B1 RbI was studied in DD-RSH-CAM with spin-orbit coupling, where its computed DD-RSH-CAM minimum direct gap minus fundamental gap equals 0.00 eV.

Within DD-RSH-CAM, Al6C3N2 in R-3m is found to have a computed DD-RSH-CAM minimum direct gap minus fundamental gap of 0.82 eV.

Within DD-RSH-CAM with spin-orbit coupling, RbAlF4 in P-62m is found to have a computed DD-RSH-CAM minimum direct gap minus fundamental gap of 0.02 eV.

Within DD-RSH-CAM with spin-orbit coupling, Ag2ZnSiSeS3 in Cm is found to have a computed DD-RSH-CAM minimum direct gap minus fundamental gap of 0.15 eV.